α-quartz SiO2 (P3_221), F_O-C_O associate by HSE06 (remark: the host may rearrange around C_O–F_O(+3); C_O–F_O(+3) may not be converged) => metastable (3+/2+) defect level above the top of the valence band 1.20 eV, metastable (3+/2+) defect level below the bottom of the conduction band 6.59 eV
Ba2MgBiSb (Cmc2_1), Va_Ba, at (0, 0.03, 0), Wyckoff 4a by r2SCAN+rVV10 with HSE06 band edges => 0–0 transition energy for electron capture starting from charge state -1 0.92 eV
AgRh(SO4)2 (C2/m), (1 1 0)-oriented surface, terminated by half a plane of O, with S, half a plane of O and 2 O beneath, from the bulk band edges by r2SCAN => ionisation energy 8.54 eV
AgCu2NbSe4 (P-42m), Se vacancy by HSE06 => (+/0) defect level above the top of the valence band 0.31 eV, (+/0) defect level below the bottom of the conduction band 1.71 eV, (0/−) defect level above the top of the valence band 1.86 eV, (0/−) defect level below the bottom of the conduction band 0.16 eV
cubic double perovskite Ba2YNbO6, (1 1 0)-oriented surface, terminated by 2 O, with Ba2YNbO2 beneath, from the bulk band edges by HSE06 => E_vac − E_CBM 2.07 eV
MnCoGa (I4mm), (1 0 1)-oriented surface, terminated by half a plane of Mn, with Ga beneath by r2SCAN => work function 3.93 eV
monoclinic ZrO2, Sr_Zr-La_Zr associate by HSE06 (remark: the host may rearrange around La_Zr–Sr_Zr(0); the host may rearrange around Sr_Zr(0)) => pairing energy for neutral defects (positive means attraction) 0.80 eV
PtSnSe4 (P2/m) by r2SCAN+rVV10 => formation energy from the elements -0.46 eV atom⁻¹
Ba2RuIrGe2 (P-4m2) by r2SCAN+rVV10 => N(EF) including spin-orbit coupling 0.54 per eV per atom
CuHgInTe3 (Cm), (2 0 -1)-oriented surface, terminated by half a plane of Hg, with Te beneath by r2SCAN+rVV10 => surface energy averaged over both terminations 0.42 J m⁻², average of the principal surface stresses (mean of both faces, tension positive) 0.1 N/m
antiperovskite Mg3SbN, (2 1 0)-oriented surface, terminated by half a plane of MgSb, with Mg2N beneath, from the bulk band edges by HSE06 => ionisation energy 4.63 eV
Hg2ZnTe3 (Cc), self-localized electron by r2SCAN+rVV10 (remark: no self-trapped carrier was found) => polaron self-trapping energy 0.00 eV
Ta3AlC2 (P63/mmc), (10-11) surface, ending in C over Ta and AlC and, on the other side, ending in C over AlC by r2SCAN => surface energy averaged over both terminations 2.92 J m⁻², average of the principal surface stresses (mean of both faces, tension positive) 1.5 N/m
SnSb2Te4 (R-3m), (Sb_Sn + Sn_Sb) defect complex, charge: 0 by r2SCAN+rVV10 => formation energy of a close antisite pair 0.19 eV
δ-AuSn (P63/mmc), (10-10) surface, ending in Sn over 2 Au by r2SCAN => displacement of surface tin atoms away from the middle of the slab -0.21 Å
Ca(BC4N4)2·3H2O (P-1) by r2SCAN+rVV10 => rigid-layer exfoliation energy 40.7 meV/Å², repeat distance per layer in the bulk 7.79 Å, closest atomic contact between neighboring layers 1.88 Å